Computed values

Q: What does DFT (PBEsol) give for the band of the bend of NH bonded to two Si (mixed with the antisymmetric Si-N stretch of NH bonded to two Si; one mode per cell) at the reacting site after the step N-H* + Hf(NMe2)4 → N-Hf(NMe2)3* + HNMe2 on β-phase Si₃N₄ (0001) surface with areal densities of 6.0 NH₂/nm² and 6.0 NH/nm² (1.5 nm² surface cell) (remark: not checked against measurements; the product may have lower forms)?
A: The per-cell infrared absorption intensity for light polarized normal to the surface is 23 km/mol.

Task: estimate the DFT (PBEsol) result for the band of the Hf-N stretch of N bonded to two C and Hf (mixed with the rock of CH3 bonded to N; the higher in wavenumber of 2 such; one mode per cell) at the reacting site before the step O-H* + O-Hf(C5H5)(NMe2)2* → (O)2Hf(C5H5)(NMe2)* + HNMe2 (earlier: HfCp(NMe2)3 binds at O-H and loses NMe2 as HNMe2) on amorphous SiO₂ with 4.1 OH/nm² (1.5 nm² surface cell) (remark: not checked against measurements; one small patch, and a learned potential made the glass).
Answer: per-cell infrared absorption intensity for light polarized normal to the surface 0.6 km/mol

Q: What does r2SCAN+rVV10 give for the band of the bend of OH bonded to two Al (the lower in wavenumber of 2 such; 2 modes per cell) at the reacting site before the step O-H* + SiH2Cl2 → O-SiH2Cl* + HCl on hydroxylated α-Al₂O₃(0001) surface with 15.3 bridging OH groups per nm² (1.4 nm² surface cell) (remark: not checked against measurements; less sure, as it couples to atoms that were held)?
A: The per-cell infrared absorption intensity for light polarized normal to the surface is 7.4 km/mol.

Q: What does rev-vdW-DF2 give for the band of the Mo-O stretch of O bonded to Mo (mixed with the twist of NH2 bonded to Al and Mo; bend of NH bonded to three Al; the lower in wavenumber of 2 such; one mode per cell) at the reacting site after the step N-H* + MoO2Cl2 → N-MoO2Cl* + HCl on (101̄0) surface of AlN with one NH₂ group bonded to each outermost aluminum and one hydrogen atom to each outermost nitrogen (0.9 nm² surface cell) (remark: not checked against measurements; the product may have lower forms)?
A: The per-cell infrared absorption intensity for light polarized normal to the surface is 11 km/mol.

Q: What does DFT (PBEsol) give for the band of the rock of SiH3 bonded to Ge (2 modes per cell) at the reacting site after the step SiH4(g) → SiH3* + H* (at neighbouring atoms of two dimers in one row (bare Si and bare Ge)) on clean Si(001)-2×1 (2.4 nm² cell) (remark: not checked against measurements; the product may have lower forms)?
A: The per-cell infrared absorption intensity for light polarized normal to the surface is 0.3 km/mol.

Q: What does DFT (PBEsol) give for the band of the C-H stretch of CH2 bonded to C and N (mixed with the symmetric C-H stretch of CH3 bonded to N; the lower in wavenumber of 2 such; one mode per cell) at the reacting site after the step O-H* + Hf(NEtMe)4 → O-Hf(NEtMe)3* + HNEtMe on OH/H-terminated Ge(100)-(2×1) (one of each per dimer, all OH on the same side of the dimer row) (1.3 nm² surface cell) (remark: not checked against measurements; the product may have lower forms; rough, from few k-points)?
A: The integrated IR absorption intensity per cell, summed over both in-plane polarisations is 67 km/mol.

Task: estimate the r2SCAN+rVV10 result for the band of the antisymmetric C-H stretch of CH3 bonded to C (2 modes per cell) at the reacting site after the step EtSH → SEt* + H* (EtSH dissociates at a bond to H) on pristine Co(0001) (0.8 nm² surface cell) (remark: not checked against measurements; the product may have lower forms).
Answer: per-cell infrared absorption intensity for light polarized normal to the surface 9.9 km/mol

Q: What does rev-vdW-DF2 give for the band of the bend of OH bonded to two In (3 modes per cell) on hydroxylated bixbyite-type In₂O₃(111) (3.4 bridging OH nm⁻²) (1.8 nm² surface cell) (remark: not checked against measurements)?
A: The per-cell infrared absorption intensity for light polarized normal to the surface is 0.4 km/mol.

Task: estimate the rev-vdW-DF2 result for the band of the Si-H stretch of SiH bonded to three C (the higher in wavenumber of 2 such; 2 modes per cell) at the reacting site before the step SiH4(g) → SiH3* + H* (at two bonded surface atoms (bare Si and bare C)) on 4H-SiC(112̄0) covered with hydrogen except at the reacting site (1.1 nm² surface cell) (remark: not checked against measurements).
Answer: per-cell infrared absorption intensity for light polarized normal to the surface 39 km/mol

Task: estimate the r2SCAN+rVV10 result for the band of the bend of OH bonded to two Hf (the 4th highest in wavenumber of 4 such; one mode per cell) at the reacting site after the step O-H* + Hf(OMe)4 → O-Hf(OMe)3* + MeOH on hydroxylated (1̄11)-oriented monoclinic HfO₂ surface with 2.3 × 10¹⁴ terminal and 2.3 × 10¹⁴ bridging OH per cm² (1.3 nm² surface cell) (remark: not checked against measurements; the product may have lower forms).
Answer: per-cell infrared absorption intensity for light polarized normal to the surface 66 km/mol